Calculated properties

When a reaction intermediate of MoO₂F₂ + TiCl₄ → MoO₂ClF + TiCl₃F (ligand exchange, gas phase) (singlet, with both the old and the new bonds) is calculated with PBE0-D3(BJ)//ωB97X-D3(BJ) (remark: not checked against measurements), the H − H(separated reactants) at 298 K is -14.7 kJ mol⁻¹. We ran r²SCAN on an In atom (bonded to 6 O at 2.03 to 2.30 Å) in a-InZnO (In:Zn = 1:3) (defect-free, quenched sample 7) (remark: such values missed their lab check, which had only other elements; a learned potential made the glass) and found that its ¹¹⁵In NMR quadrupolar coupling parameter C_Q is 205 MHz and its ηQ is 0.69. We ran HSE06 on substitutional N on an O site near the amorphous Al₂O₃/amorphous InGa₃Zn₂O₈ interface (2.5 Å into the amorphous InGa3Zn2O8 from interface 1, at a site bonded to 2 Ga + 2 Zn) (remark: one site in one model; this method missed its lab check) and found that its Fermi contact coupling of 17O at the atom carrying the most spin, charge state +2 is -46.2 MHz. When Li on Ga's site next to a vacancy of O in β-Ga2O3 (C2/m) (charge -1, spin 1/2, on the O site with 3 Ga at a mean 1.91 Å and the Ga site with 6 O at a mean 2.00 Å, about C1 symmetry, nucleus: O with 3 Ga at 1.83 to 1.95 Å, 3.26 Å from the atom with the most spin) is calculated with HSE06 (remark: this charge is never the stable one), the site-projected net spin of p character (PAW sphere) is 0.010 electrons.